We ran r2SCAN on TiURb2O6 (space group #160) and found that its static dielectric constant is 166.8.

We ran r2SCAN+rVV10 on IrI2Cl (space group #2) and found that its static dielectric constant is 6.7.

When ThK2Sb2 (space group #164) is calculated with r2SCAN+rVV10, the static dielectric constant is 19.0.

When Ca(BF4)2 (space group I4/m) is calculated with r2SCAN+rVV10, the static dielectric constant is 3.9.

When HgPbF6 (space group #148) is calculated with r2SCAN, the static dielectric constant is 9.0.

We ran r2SCAN on AuRbS (space group #63) and found that its static dielectric constant is 8.4.

When ZrCl3 (space group C2/m) is calculated with r2SCAN+D4, the static dielectric constant is 6.3.

We ran r2SCAN on SnTiO4 (space group #13) and found that its static dielectric constant is 25.7.